Simulation summary

According to LDA, CaNiSb2 in P4/nmm (remark: doubtful: it includes the strain energy of another functional's geometry) has an E_form of -0.60 eV atom⁻¹.
At the PET-OMat-S (machine-learned potential) level, Ba3Bi2S8 in P-3m1 shows an E_form of -0.84 eV atom⁻¹.
According to optB88-vdW, BMo4Si in P4/mcc (remark: doubtful: it includes the strain energy of another functional's geometry) has an E_form of -0.20 eV atom⁻¹.
According to PBEsol, Cu4MoPt6W in I4/mmm has an E_form of -0.24 eV atom⁻¹.
According to HSE06, Cu2PdSc2 in P4/mbm (remark: doubtful: it includes the strain energy of another functional's geometry) has an E_form of -0.45 eV atom⁻¹.
According to PET-MAD-S 1.6 (machine-learned potential), Rh3Ta in P6_3/mmc has an E_form of -0.65 eV atom⁻¹.
At the MACE-MPA-0+D3(BJ) (machine-learned potential) level, AlGa3Ge2O10 in Cm shows an E_form of -2.15 eV atom⁻¹.
At the WC level, In2Al2GaAs4Sb in Imm2 (remark: doubtful: it includes the strain energy of another functional's geometry) shows an E_form of -0.26 eV atom⁻¹.
According to PET-OMAD-S (machine-learned potential), Ge3Ir4Pb in Pm has an E_form of -0.12 eV atom⁻¹.
At the PBEsol level, CuSc3Si2Zn3 in P-62m shows an E_form of -0.63 eV atom⁻¹.
According to WC, SnPbTi2O6 in I4mm (remark: doubtful: it includes the strain energy of another functional's geometry) has an E_form of -2.36 eV atom⁻¹.
At the PBEsol level, NiSiSe in Pca21 shows an E_form of -0.40 eV atom⁻¹.